[DFT (r2SCAN)] trigonal CHf2N2V (P3m1), Ta replacing Hf (Ta(Hf)) (next to 6 N), 1-in-8 replacement (remark: doubtful: the cells may differ in a second way, such as a distortion that only some of them made, so their differences needn't come from the stated change): substitutional energy = 1.7 eV
[DFT (r2SCAN)] stannite Cu2S4SnZn, Be replacing Sn (Be(Sn)), 1-in-4 replacement: substitutional energy = -0.5 eV
[MACE-MPA-0 (machine-learned potential)] BaPdAg2Ga4 (R-3m), Ni substituting for Pd, 1 in 4: substitutional energy = 0.8 eV
[DFT (r2SCAN)] face-centered cubic Co, substitutional Sb dopant (Sb(Co)), 1-in-27 replacement: substitutional energy = 1.3 eV
[DFT (r2SCAN)] trigonal Al3Ca3Sn2Zn (P31m), Ge replacing Sn (Ge(Sn)), 1-in-12 replacement: substitutional energy = -0.1 eV
[DFT (PBEsol)] monoclinic Bi2O5Sr2 (P21/m), Ge replacing Bi (Ge(Bi)) (site 2 of 2), 1-in-8 replacement: substitutional energy = -0.5 eV
[DFT (PBEsol)] ilmenite-type LiNbO3 (R-3), S substituting for O, 1 in 24: substitutional energy = 3.5 eV
[OFR2] orthorhombic CaGeMg (Pnma), P replacing Ge (P(Ge)), 1-in-8 replacement (remark: doubtful: it includes the strain energy of another functional's geometry): substitutional energy = -0.5 eV